First-principles data

1. W2C [Pbcn], at 300 K: r2SCAN frequency at 50% cumulative lattice thermal conductivity 90 1/cm, frequency at 90% cumulative lattice thermal conductivity 169 1/cm